formula; symmetry; method; K/μ; longitudinal acoustic velocity [km s⁻¹]; speed of sound (transverse waves) [km s⁻¹]; average elastic wave velocity vm [km s⁻¹]; characteristic Debye temperature Θ [K]; κ_min [W m-1 K-1]
SrZnZr2N4; Cmcm, #63; r2SCAN; 1.64; 7.02; 4.07; 4.52; 568; 1.5
Ruddlesden–Popper Sr3Ti2O7; I4/mmm; r2SCAN; 1.66; 7.42; 4.29; 4.76; 604; 1.6